First-principles data

- tetragonal zirconium oxide: DFT-r2SCAN energy released on reaction with ice 0.00 eV per molecule